{"compound": "Ba₃Zn₅", "space_group": "#194", "method": "r²SCAN+rVV10", "bulk elastic modulus [GPa]": 34}
{"compound": "pseudobrookite Sc₂TiO₅", "method": "r²SCAN+rVV10", "shear modulus [GPa]": 69, "modulus of elasticity [GPa]": 184}